crystal, symmetry, method, remark, formation energy [eV per atom]
PbSiCSn, Pmm2, LDA, doubtful: it includes the strain energy of another functional's geometry, 0.7